First-principles data

Task: estimate the MVS result for the neutral V_Ba defect in Ba₄P₂S (space group I4₁/amd) (calculated in a cell of 28 atoms).
Answer: net spin moment of the cell 1.986 μB

Q: What does DFT-r2SCAN give for the Pb_In defect in AgInTe₄Zn₂ (space group I-42m) (1 in every 4 substituted) (remark: doubtful)?
A: The net spin moment of the cell is 0.500 μB and the largest spin moment on one atom is 0.061 μB.

Task: estimate the r²SCAN+rVV10 result for N substituting for S (site 4 of 4) in Y2MnS4 (space group Cmc21) (1 in 16) (remark: not the ground state).
Answer: net spin moment of the cell 19 μB and largest spin moment on one atom 4.391 μB

Task: estimate the SCAN+rVV10 result for a neutral Ga-on-Cr antisite in CrGa3 (space group P42/mnm) (32-atom cell) (remark: doubtful).
Answer: net spin moment of the cell 0.145 μB and largest spin moment on one atom 0.173 μB

Q: What does WC give for the Al_Ge defect in GaGeNaS₄ (space group I-4) (1 in every 4 substituted)?
A: The net spin moment of the cell is 0.927 μB and the largest spin moment on one atom is 0.078 μB.

Q: What does v2-sregTM give for Ce substituting for Sr in cubic SrTiO3 (space group Pm-3m) (12.5% Ce) (remark: doubtful: the moment doesn't fit the electron count, so bands are partly filled on this k-mesh)?
A: The net spin moment of the cell is 0.741 μB and the largest spin moment on one atom is 0.894 μB.

Task: estimate the TM result for the neutral v_V defect in O₄TiV (space group Pmc2₁) (calculated in a cell of 24 atoms).
Answer: net spin moment of the cell 0.999 μB and largest spin moment on one atom 0.633 μB

Q: What does DFT-r2SCAN give for the Cs_Ba defect in cubic BaFeO₃ (space group Pm-3m) (1 in every 8 substituted)?
A: The net spin moment of the cell is 31 μB and the largest spin moment on one atom is 3.323 μB.